Simulation summary

With r2SCAN+rVV10, we obtain for SnHg₂Se₄ [P-42m, no. 111] a formation energy of -0.30 eV atom⁻¹.
Calculations on potassium ferrate(V) (K₃FeO₄) [Fmm2, no. 42] with r²SCAN yield a highest magnetic moment on any atom of 2.06 μB, a magnetisation μ0M of 0.00 T and a magnetic energy difference ΔE = E_other − EFM (lowest-energy other order) of -6 meV per magnetic atom.
Calculations on MoSCl3 [C2/c] with r2SCAN+D4 yield a highest magnetic moment on any atom of 0.88 μB, a magnetisation μ0M of 0.00 T and a magnetic energy difference ΔE = E_other − EFM (lowest-energy other order) of -29 meV per magnetic atom.
Calculations on radium chloride (RaCl₂) [P4/nmm, no. 129] with rev-vdW-DF2 yield a ρ of 5.19 g/cm^3 and an E_hull (compound itself excluded from the hull) of 46 meV/atom. Measurements on RaCl2 (Pnma) find a density of 4.91 g/cm³.
Calculations on RhKSe₂ [R-3m, no. 166] with r2SCAN+rVV10 yield a net magnetization of 0.00 μB per atom.
With GGA-PBE, we obtain for CuCs₅Se₃ [Pmm2, no. 25] a ρ of 3.46 g/cm^3, an E_hull (compound itself excluded from the hull) of 51 meV/atom and a cohesive energy Ec of 2.59 eV atom⁻¹.
With HSE, we obtain for CaHgF4 [I41/amd] a calculated minimum vertical gap between the valence and conduction bands of 4.48 eV.
With r2SCANh, we obtain for Lu2MgTiO6 [Ibca] a net magnetization of 0.00 μB per atom.
With HSE, we obtain for ScCu₅Se₄ [I-4, no. 82] a calculated energy band gap of 1.90 eV.
Calculations on GaZnCuSe₃ [Cc, no. 9] with HSE yield a calculated energy band gap of 1.28 eV.
With r²SCAN, we obtain for AgLiF₄ [Pmna, no. 53] a net magnetization of 0.00 μB per atom.
Calculations on Lu₃GeB [Pm-3m, no. 221] with r²SCAN yield a shear modulus of elasticity of 65 GPa and an elastic modulus (E) of 152 GPa.